DFT results

Crystal & Case & Functional & Remark & Result \\
\hline
tetragonal (P42/nmc) ZrO2 with Mn on 6.25% of the cation sites and compensating vacancies on 3.12% of the O sites & stress-free, one quasi-random Zr30Mn2O62 cell & r2SCAN+rVV10 & - & mean Born dynamical charge of Mn 2.53 e; mean Born dynamical charge of Zr 5.38 e; mean Born dynamical charge of O -2.69 e \\
Mn-doped tetragonal (P42/nmc) HfO2 with Mn on 9.38% of cation sites and compensating vacancies on 4.69% of O sites & unstressed, disorder represented by a single Hf29Mn3O61 quasirandom cell & r2SCAN+rVV10 & the tetragonal cell is distorted, and is tetragonal only on average & mean Born dynamical charge of Mn 2.55 e; mean Born dynamical charge of Hf 5.17 e; mean Born dynamical charge of O -2.58 e \\